## Nb1 Ni1 Si4 (#22), at a pressure of 8 GPa
GGA-PBE results
volume per atom: 13.2 Å³/atom